Calculated properties

According to r²SCAN, orthorhombic NaAl2H7 (Imma, orthorhombic) has an E_form of -0.14 eV atom⁻¹.
According to r²SCAN+rVV10, rhombohedral Ge3C8F6 (R3, rhombohedral) has an E_form of -1.10 eV atom⁻¹.
At the r²SCAN+D4 level, cubic SeBr3Cl (I-43m, cubic) shows an E_form of -0.23 eV atom⁻¹.
At the r²SCAN+rVV10 level, monoclinic Gd2OS2 (P21/c, monoclinic) shows an E_form of -2.93 eV atom⁻¹.
At the r²SCAN+U level, monoclinic KMnSn3O8 (Cm, monoclinic) shows an E_form of -1.96 eV atom⁻¹.
At the r²SCAN+U level, tetragonal CsCr2F6 (I41/amd, tetragonal) shows an E_form of -2.98 eV atom⁻¹.
Experiment gives KMnCl3 (phase not stated) a formation enthalpy of -223.4 kcal/mol (298 K, solution calorimetry). At the r²SCAN level, KMnCl3 (Pnma) shows an E_form of -1.90 eV atom⁻¹.
At the r²SCAN+rVV10 level, hexagonal Cs2KAs (P63/mmc, hexagonal) shows an E_form of -0.48 eV atom⁻¹.
According to r²SCAN+D4, orthorhombic SiH3(NH2) (Cmc21, orthorhombic) has an E_form of -0.22 eV atom⁻¹.
At the r²SCAN level, tetragonal YbB2C2 (P4/mbm, tetragonal) shows an E_form of -0.50 eV atom⁻¹.
At the r²SCAN+U level, tetragonal KNiFeF6 (P4mm, tetragonal) shows an E_form of -2.62 eV atom⁻¹.
In the lab, HgS (α (cinnabar), P3121) shows a formation enthalpy of -58.2 kJ/mol (298 K). At the GGA-PBE level, NaCl-type mercuric sulfide shows an E_form of 0.03 eV atom⁻¹.
According to r²SCAN, rhombohedral Cs2NiGeBr6 (R3m, rhombohedral) has an E_form of -1.24 eV atom⁻¹.
According to GGA-PBE, tetragonal Bi2GeO4F2 (I4/mmm, tetragonal) has an E_form of -1.58 eV atom⁻¹.
At the r²SCAN level, cubic RbFeF3 (Pm-3m, cubic) shows an E_form of -2.67 eV atom⁻¹.
According to r²SCAN, monoclinic Ba2PbIrO6 (C2/m, monoclinic) has an E_form of -1.87 eV atom⁻¹.